First-principles data

Q: What does DFT-r2SCAN give for LiZrPd in P4/nmm, no. 129?
A: The average interband dielectric loss factor ε″ over the 800–2500 nm band is 36.